{"compound": "ZrW₂O₈", "space_group": "C2/c, No. 15", "method": "MS0", "electron effective mass [m0]": 1.40}
{"compound": "Cs2PtF4Br2", "space_group": "I4/mmm", "method": "r2SCAN", "electron effective mass [m0]": 0.45}